Computed values

1. FeLi2Br4 (Cmmm): r2SCAN calculated max. energy gap near E_F 0.868 eV
2. AlInNSb (P3m1): MS-PBEl electronic DOS in a window of about ±0.4 eV centered on the Fermi energy 0.200 states/eV per atom
3. Sr2Ga3 (Cmcm), neutral Ga vacancy (site 2 of 3), 50-atom cell: r2SCAN electronic DOS in a window of about ±0.4 eV centered on the Fermi energy 0.528 states/eV per atom
4. HfSSe (P21/m): LDA calculated minimum direct energy gap 0.450 eV
5. PtCo4Ir3(110) surface (P4mm), film thickness 7.5 Å: r2SCAN total magnetic moment per atom 1.34 Bohr magnetons per atom
6. Po3Bi2 (R-3m): PET-MAD-S 1.6+D3(BJ) (machine-learned potential) V/N 35.9 Å3/atom
7. Zn5Pd4Zr (P4/mmm): r2SCAN lattice parameter a 3.082 Å, lattice parameter c 15.55 Å, mass per unit volume 9.486 g cm⁻³, average nearest-neighbour interatomic distance 2.650 Å, smallest interatomic separation 2.615 Å
8. Mo6WNb (P4/mmm), neutral antisite tungsten on the molybdenum sublattice (W_Mo) (site 1 of 3), supercell size: 32 atoms: HSE06 electronic DOS in a window of about ±0.4 eV centered on the Fermi energy 0.384 states/eV per atom
9. SnTe2 (Pa-3), iodine substitutional on tellurium (I_Te), 1 out of 16: HSE03 (remark: doubtful: the average over energy may be far from the value at the Fermi level itself, and can even change the other way) electronic DOS in a window of about ±0.4 eV centered on the Fermi energy 0.214 states/eV per atom
10. PbMnTeO6 (P312), neutral fluorine interstitial defect (F_i), supercell size: 27 atoms: HSE06 (remark: not the ground state; doubtful: the moment doesn't fit the electron count, so bands are partly filled on this k-mesh) calculated max. energy gap near E_F 1.976 eV, calculated highest occupied to lowest unoccupied eigenvalue gap 0.000 eV, total spin magnetic moment of the cell 8.25 μB, largest on-site spin moment 2.727 μB
11. 2H-MoS2 (P63/mmc), copper substitutional on molybdenum (Cu_Mo), x_Cu = 12.5%: r2SCAN+D3(BJ) lattice parameter a 3.190 Å, lattice parameter c 12.27 Å, avg. dopant–NN distance (6 neighbors) 2.408 Å, volumetric strain based on volume per atom 0.686 %
12. chalcopyrite SnZnAs2, germanium substitutional on zinc (Ge_Zn), 1 out of 8: PBEsol calculated highest occupied to lowest unoccupied eigenvalue gap 0.000 eV
13. Hf2CoN2 (I4/mmm), (001) surface, 17.4 Å film: PBEsol average nearest-neighbour interatomic distance 2.043 Å, separation of the film's two opposite outermost atomic planes 15.53 Å, smallest interatomic separation 1.914 Å
14. WMg2TeO8 (P2): r2SCAN V/N 10.9 Å3/atom
15. Pd3Au8 (C2/m): r2SCAN electronic DOS in a window of about ±0.4 eV centered on the Fermi energy 0.295 states/eV per atom
16. D1a Ni4W, molybdenum substitutional on tungsten (Mo_W), x_Mo = 16.7%: BEEF-vdW electronic DOS in a window of about ±0.4 eV centered on the Fermi energy 1.001 states/eV per atom
17. Al8In(001) surface (I4/mmm), film thickness 8.0 Å: vdW-DF2 electron work function 4.04 eV
18. Sn2InAu2Sb (R3m): HSE06 electronic DOS in a window of about ±0.4 eV centered on the Fermi energy 0.340 states/eV per atom
19. Sc3C2 (R-3c), lutetium substitutional on scandium (Lu_Sc), 1 out of 18: optB88-vdW (remark: doubtful: the cells may differ in a second way, such as a distortion that only some of them made, so their differences needn't come from the stated change) electronic DOS in a window of about ±0.4 eV centered on the Fermi energy 0.637 states/eV per atom
20. Ni3V2O8 (Cmce), Cu substituting for Ni (site 2 of 2), 1 in 6: PBEsol+DMFT highest long-lived on-site d-electron moment in the paramagnetic (PM) phase 1.826 μB, max. instantaneous d moment 1.878 μB
21. NbTi3Zr2N6 (Pm), neutral vacant titanium site (Va_Ti) (site 3 of 3), 24-atom supercell, referenced to the pure elements: HSE06 (remark: doubtful: it includes the strain energy of another functional's geometry) formation energy E_f 3.36 eV
22. ZnRhMg (I4mm), lithium substitutional on magnesium (Li_Mg), 1 out of 9: PBEsol electronic DOS in a window of about ±0.4 eV centered on the Fermi energy 0.292 states/eV per atom
23. ordered Sr2Mg0.5Zn0.5Sb2 (Cm): PBEsol average distance from Mg to its 4 nearest neighbors 2.886 Å, average distance from Zn to its 4 nearest neighbors 2.819 Å
24. BiCu4Ag (F-43m), palladium substitutional on copper (Pd_Cu), 1 out of 16: r2SCAN+rVV10 ΔE_sub -0.46 eV
25. Al2GaAs2Sb(010) surface (Imm2), film thickness 12.4 Å: LDA E_vac − E_CBM 4.29 eV
26. MnNi2Zn (P4/mmm): AM05 electronic DOS in a window of about ±0.4 eV centered on the Fermi energy 0.503 states/eV per atom, spin polarization near the Fermi level -11.81 %, largest on-site spin moment 3.449 μB
27. IrBa (P63/mmc), palladium substitutional on iridium (Pd_Ir) (site 1 of 2), 1 out of 16: BEEF-vdW electronic DOS in a window of about ±0.4 eV centered on the Fermi energy 1.134 states/eV per atom
28. Ni6Fe5Mn (C2/m): PBEsol bulk modulus 193 GPa
29. MgPtPdAl (F-43m): mBEEF electronic DOS in a window of about ±0.2 eV centered on the Fermi energy 0.367 states/eV per atom, average v_F 8.973 10⁵ m/s
30. InRuLa3, (10-10) slab, ≈13-Å-thick layer with the outermost La substituted by Sc, indices in the ordered crystal's lattice basis: PBEsol average nearest-neighbour interatomic distance 2.830 Å, distance between the outermost atomic planes 10.52 Å, nearest-neighbour distance from a substitution site to the rest of the slab 2.451 Å
31. NiMoTiHf (F-43m): PBEsol (remark: without LO-TO splitting) highest optical phonon frequency at Γ 242 1/cm
32. La3NTe3 (C2/m): PBEsol+D3(BJ) (remark: doubtful: it includes the strain energy of another functional's geometry) formation enthalpy -1.56 eV per atom